DFT-r2SCAN predicts that the (110) surface plane of Sc3CoIn2 [P4/mmm, no. 123] (4.5 Å thin film) has a surface energy σ of 1.27 J m-2.

revPBE0 predicts that M'-gadolinium tantalate has a calculated largest spacing between adjacent energy levels near the Fermi level of 6.503 eV, a calculated HOMO-LUMO gap of 6.503 eV and a largest local spin magnetic moment μ_spin of 6.839 μB.

DFT-HSE06 gives the (001) surface of Ba2SnTe3 [C2/c] (9.0 Å film) a surface energy σ of 0.27 J m-2.

r2SCAN+rVV10 gives Zr_Ti in TiClI2 [Ama2, no. 40] (1/8 substitution) (remark: doubtful: the cells may differ in a second way, such as a distortion that only some of them made, so their differences needn't come from the stated change) a ΔE_sub of -1.12 eV.

optPBE-vdW gives Pu5Os3 [C2/c, no. 15] a near-Fermi-level density of states (DOS, window half-width ≈ 0.4 eV) of 2.848 states/eV per atom, a degree of spin polarisation around EF of 75.90 % and a largest local spin magnetic moment μ_spin of 4.908 μB.

r2SCAN+SOC gives Zr substituting for Ti (site 2 of 3) in Ti3WAl2C2 [P3m1] (1 in 12) a near-Fermi-level density of states (DOS, window half-width ≈ 0.4 eV) of 0.374 states/eV per atom.

WC predicts that the (110) surface plane of Mg2PtSn [P4/mmm, no. 123] (8.9 Å thin film) (remark: doubtful: it includes the strain energy of another functional's geometry) has a surface energy σ of 0.92 J m-2.

DFT-PBEsol gives As_Si (next to 3 Mo, 5 Si and 2 W) in W3MoGe2Si6 [C2/m, no. 12] (1/18 substitution) a near-Fermi-level density of states (DOS, window half-width ≈ 0.4 eV) of 0.181 states/eV per atom.

vdW-DF-cx predicts that La2Rh3ZnP4 [P-4m2, no. 115] has a near-Fermi-level density of states (DOS, window half-width ≈ 0.4 eV) of 0.389 states/eV per atom.

DFT-PBEsol predicts that Sr4Ag [Fdd2, no. 43] has a formation enthalpy of -0.07 eV per atom.

DFT (LDA) predicts that As substituting for Se in Nb2Pt3S8Se2 [P-3m1] (1 in 6) has a near-Fermi-level density of states (DOS, window half-width ≈ 0.4 eV) of 0.363 states/eV per atom.

DFT-PBEsol gives the (10-10) surface plane of Rh2In2Sn [P-3m1, no. 164] (7.7 Å thin film) a surface energy σ of 1.46 J m-2.

DFT-r2SCAN predicts that Sb_Se (site 2 of 7) in GeGa4Se7 [Pc, no. 7] (1/28 substitution) has a net spin magnetic moment per cell of 1 μB and a largest local spin magnetic moment μ_spin of 0.270 μB.

DFT-r2SCAN predicts that Ga_Zn (site 2 of 2) in CaAu6Zn6 [C2/m, no. 12] (1/12 substitution) has a ΔE_sub of 0.20 eV.

DFT-HSE06 predicts that the (100) surface of La3Al2Sn2 [Immm] (6.6 Å film) has a calculated energy gap of 0.00 eV.

DFT-r2SCAN predicts that In4AsPSb2 [I-4] has a modulus of rigidity (Hill average) of 26.77 GPa, a Hill-averaged Young's modulus of 68.58 GPa, a mixing energy relative to In2PSb and In2AsSb in the I-42d structure of 0.771 meV/atom, a ν_VRH of 0.281, a calculated Vickers hardness (empirical relation) of 4.042 GPa and a speed of sound (longitudinal, polycrystalline) of 4.021 km s⁻¹.

r2SCAN+D3(BJ) predicts that La_i (q = 0) in LaYGa2Al2 [P-3m1, no. 164] (supercell size: 24 atoms) has a near-Fermi-level density of states (DOS, window half-width ≈ 0.4 eV) of 0.382 states/eV per atom.

r2SCAN+rVV10 predicts that a sheet of silicon ditelluride [P2_1/c, no. 14] (1-layer slab) has a CBM depth below vacuum of 3.68 eV.

DFT-HSE06 gives Cs2RbTcO4 [I-42m] a formation enthalpy of -1.56 eV per atom.

DFT-PBEsol predicts that V_Ga (q = 0) (site 3 of 3) in Y2IrNi3Ga4 [P-4m2, no. 115] (supercell size: 30 atoms) has a near-Fermi-level density of states (DOS, window half-width ≈ 0.4 eV) of 0.634 states/eV per atom.

MEAM (force field) gives Ti3Pd4 [I4/mmm, no. 139] (remark: doubtful: the cell is unstable against strain in DFT) a stiffness matrix element C44 of 76.10 GPa and a ν_VRH of 0.352.

r2SCAN+rVV10 gives V_Se (q = 0) (site 2 of 8) in TaNbW2Se8 [P3m1, no. 156] (supercell size: 36 atoms) an average outward breathing displacement of the defect's nearest neighbours of -0.047 Å and a greatest distance moved by any host atom of 0.050 Å.

DFT-HSE06 predicts that Nb_Zr (site 3 of 3) in HfZr3C2N2 [Pmm2, no. 25] (1/12 substitution) has a ΔE_sub of 1.02 eV.

DFT-PBEsol predicts that Bi_Sn in CaIrGaSn [Cmc2_1, no. 36] (1/8 substitution) has a near-Fermi-level density of states (DOS, window half-width ≈ 0.4 eV) of 0.446 states/eV per atom.